monoclinic Ba₃SrZn₄O₈ (Pm) | rigid-ion Morse (force field) | modulus of rigidity (Hill average) 38.70 GPa | Hill Young's modulus E_H 101.3 GPa | frequency of the highest optical mode at Γ in the computed cell 769.0 cm^-1 | E_mix (ref. SrZnO₂ and BaZnO₂, both Pnma) 5.142 meV/atom | ν (Hill average) 0.309 | longitudinal sound speed in the polycrystalline material 4.793 km s⁻¹
cubic Pd₂Si (Fm3̄m) | MACE-MPA-0 (machine-learned potential) | modulus of rigidity (Hill average) 44.52 GPa | Hill Young's modulus E_H 120.5 GPa | relative energy vs. the P6̄2m polymorph 56.77 meV/atom | ν (Hill average) 0.354 | longitudinal sound speed in the polycrystalline material 4.812 km s⁻¹ | polycrystalline transverse sound velocity 2.289 km s⁻¹